Computed values

AlH(N(CH₃)₃)(a) → AlH(a) + N(CH₃)₃(a) on mixed Al/Ru-terminated RuAl (110) was studied in r2SCAN+rVV10//rev-vdW-DF2 (remark: this method puts whole depositions too far uphill; the slab's lower magnetic state isn't used), where its energy change of the surface reaction, each species adsorbed on its own equals 0.51 eV.

The reaction CH3* + H* → CH4(g) (recombinative desorption) at the two atoms of the upper terrace's last dimer (Si-CH3 and Si-H) on otherwise clean Si(001)-(2×1) with rebonded SB step edges (cell cross-section 4.73 nm² parallel to the surface) was studied in HSE06-D3(BJ)//r2SCAN+rVV10 (remark: not checked against measurements; the steps were kept buckled, though a level form with spins is lower in some methods), where its reaction energy ΔE before by-product desorption, products adsorbed equals 1.65 eV.

Within rev-vdW-DF2//r2SCAN+rVV10, the reaction ZnEt2 → ZnEt* + Et* (dissociative adsorption) on bare Re(0001) (1.05 nm² cell) (remark: not checked against measurements) is found to have an E(product) − E(separated reactants) of -2.08 eV and a ΔE_rxn from the separated reactants to the product, at the most favourable site found of -2.46 eV.

Within rev-vdW-DF2//r2SCAN+rVV10, the reaction O-BCl2* + H2O → O-BCl(OH)* + HCl (co-reactant's ligand exchange; following O-H* + BCl3 → O-BCl2* + HCl; the grafted B is bonded to one O and one OH of the surface) on amorphous InGaZnO₄ with a surface OH concentration of 6.9 per nm² (cell cross-section 1.16 nm² parallel to the surface) (remark: not checked against measurements; one patch of a glass that a learned potential made; the starting surface has a lower form) is found to have an energy of reaction from isolated reactants to isolated products, at the best site identified of -0.35 eV.

the reaction AlCpCl2* → AlCpCl* + Cl* on Al-terminated Ni2Al3(10-11) was studied in r2SCAN+rVV10//rev-vdW-DF2 (remark: this method puts whole depositions too far uphill), where its energy change of the surface reaction, each species adsorbed on its own equals -0.13 eV.

The reaction S-S + NH3 → S-NH2 + H-S of one molecule with one S-S bond in amorphous GeS2 (at one 2.06 Å bond picked as typical, with the attacked S bonded to 2 S, and the leaving S to 1 S and 1 Ge at an angle of 96° to the bond) was studied in r2SCAN+rVV10 (remark: this method missed its lab check on reaction energies; a learned potential made the glass), where its net reaction energy E_rxn (reference: molecule in vacuum and empty glass matrix, negative values favorable) equals 0.18 eV.

Within RPBE//rev-vdW-DF2, the reaction of adsorbed N₂H₄ with adsorbed I to produce adsorbed NH₂NH and HI on the Mo/N-terminated (001) surface of β-Mo₂N (remark: not checked against measurements) is found to have an energy change of the surface reaction, each species adsorbed on its own of 1.68 eV.

Within optB88-vdW//rev-vdW-DF2, the reaction SiH2Cl2* → SiHCl2* + H* on Si-terminated Mo3Si(110) precovered with 5.9 I per nm² (1.35 nm² cell) (remark: not checked against measurements; an adsorbed state may be short-lived) is found to have an energy change of the surface reaction, each species adsorbed on its own of 1.09 eV.

Within RPBE//rev-vdW-DF2, Hf(NH₃)Cl₃* dissociation to Hf(NH₃)Cl₂* + Cl* on the HfN(100) surface exposing both Hf and N (remark: this method puts whole depositions too far uphill) is found to have an energy change of the surface reaction, each species adsorbed on its own of -0.17 eV.

the reaction PF2O* → PFO* + F* on Pt(111) was studied in RPBE//rev-vdW-DF2 (remark: not checked against measurements), where its energy change of the surface reaction, each species adsorbed on its own equals 1.10 eV.

Within RPBE//r2SCAN+rVV10, the etch step (*Ge)(*GeH)2GeCl + Cl2(g) → (*Ge)(*GeH)GeCl2 + *GeHCl (Cl2 breaking the Ge-Ge chain bond) on H-Ge(110) surface with each top Ge atom singly terminated (computational cell spanning 1.36 nm² in the surface plane) (remark: not checked against measurements; a ligand bridges two atoms, which the equation doesn't show; other bonds change too) is found to have an energy change on forming the product from the separated reactants of -0.66 eV.

Within rev-vdW-DF2 on r2SCAN+rVV10 geometries, the reaction Si-CH3 + CH3OH → Si-OCH3 + CH4 of one molecule with one Si-CH3 bond in hydrogenated amorphous silicon carbide (SiC:H) with 42% H (modelled as Si40C44H60) (mean over 3 typical bonds) (remark: the same calculation in r2SCAN+rVV10 missed its lab check on reaction energies; the glass is a bond-switching model) is found to have a ΔE_rxn (vs. free molecule + empty glass, by-product removed to the gas phase, negative = favourable) of -1.16 eV.

The reaction Y-O + NH3 → Y-NH2 + H-O of one molecule with one Y-O bond in a-Y₂Si₂O₇ (reaction at one typical 2.3 Å bond, where the attacked Y has 7 O ligands and the departing O binds 4 Y at 98°, 105° and 125° to that bond) was studied in r2SCAN+rVV10 (remark: this method missed its lab check on reaction energies; a learned potential made the glass; other bonds change too; the search is unsure in glasses with a metal; the attacked bond doesn't fully break), where its net reaction energy E_rxn (reference: molecule in vacuum and empty glass matrix, negative values favorable) equals 0.81 eV.

Within HSE06-D3(BJ)//r2SCAN+rVV10 with a ωB97M-V cluster correction, the reaction O-GaEt2* + H2O2 → O-GaEt(OOH)* + C2H6 (co-reactant's ligand exchange; following O-H* + GaEt3 → O-GaEt2* + C2H6; the grafted Ga is bonded to one O and one OH of the surface) on α-cristobalite SiO₂(101) slab with 4.9 single Si–OH groups per square nanometer of surface (calculated in a cell of 1.63 square nanometers) (remark: not checked against measurements) is found to have an E_rxn (non-interacting reactants to non-interacting products) of -0.80 eV, a ΔE (separated reactants → adsorbed products, before desorption) of -0.85 eV and an energy change on desorption of the product molecule (adsorbed → gas) of 0.04 eV.

Within RPBE//r2SCAN+rVV10, the etch step SF4(g) → F (on 1 Ge) + SF3 (on 1 O) (SF4 breaking its S-F bond) on clean (110) face of GeO₂ in the tetragonal rutile structure (computational cell spanning 1.07 nm² in the surface plane) (remark: not checked against measurements; sensitive to the slab's thickness) is found to have an energy change on forming the product from the separated reactants of -0.51 eV.

Within rev-vdW-DF2, cyclo[CCHCHCHCH]* to CHCHCHCHC* over Si-terminated Mo₅Si₃(110) (remark: not checked against measurements) is found to have an energy change of the surface reaction, each species adsorbed on its own of 0.01 eV.